Simulation summary

We ran DFT-LDA on CdZnSSe (space group P3m1) (+0.5% biaxial strain in the (0001) plane) and found that its strain energy per atom is 0.337 meV per atom and its average in-plane stress (tensile positive) is 0.591 GPa.
When ordered Al1.5Ga0.5S3 (space group No. 146) (+2.25% uniaxial strain along [0001], other dimensions held) is calculated with MACE-MPA-0 (machine-learned potential), the strain energy per atom is 4.496 meV per atom and the axial stress under uniaxial loading (tensile positive) is 3.532 GPa.